DFT results

ordered MgTe0.25Se0.75 [R3m] was studied in r2SCAN, where its theoretical density equals 3.42 g/cm3, its energy relative to competing phases equals 24 meV/atom and its E_coh per atom equals 3.43 eV atom⁻¹. Carbon at an interstitial site in I1 Pr1 Te1 [Pmmn] was studied in the study of a defect (r2SCAN+rVV10, against HSE06's band edges, with one trapped carrier's self-interaction removed), where its defect formation energy (DFE) with EF at the center of the band gap, under defect-favoring growth conditions equals 3.94 eV and its midgap interstitial formation energy E_form relative to the elemental phase equals 3.94 eV. Bi12 Co1 O28 Ta3 [P1] was studied in r2SCAN, where its formation energy from the elements equals -1.70 eV atom⁻¹. Ba7 Mn1 Nb4 O24 V4 [C2] was studied in HSE06, where its calculated band-gap energy equals 2.45 eV. The (112) surface of Ba2PtSb2 [C2/m] was studied in PBEsol, where its WF equals 3.58 eV. Within r2SCAN+rVV10, RbAsH2 [Pmmn] is found to have a degree of elongation of the equilibrium particle shape of 1.119, a Wulff shape flatness of 1.11, an average surface energy of the equilibrium crystal shape of 0.15 J/m2 and a formation energy of a 5 nm nanoparticle of -0.267 eV atom⁻¹. the Ir1 Mg1 Si1(100) surface [Pnma] was studied in r2SCAN, where its WF equals 3.47 eV. Within HSE06 with spin-orbit coupling, α-LiAlO2 [R-3m] is found to have a calculated band-gap energy of 8.44 eV. The (310) surface plane of magnesiochromite (MgCr2O4) was studied in r2SCAN+rVV10, where its semilocal EA equals 2.44 eV and its semi-local DFT ionization potential (IP) equals 5.21 eV. Ag2HgSiSe4 [I-42m] was studied in r2SCAN, where its formation energy from the elements equals -0.31 eV atom⁻¹. Ca1 Hf1 Sb2 [R-3m] was studied in r2SCAN, where its net spin moment equals 0.00 μB/atom. Antimony substituting for tellurium in Cd1 K6 Te4 [P6_3mc] was studied in r2SCAN+rVV10, against HSE06's band edges, where its depth of the defect's deepest level from the nearer band edge equals 1.16 eV, its donor level below the CBM equals 1.62 eV and its EA − EV of the dopant equals 1.22 eV.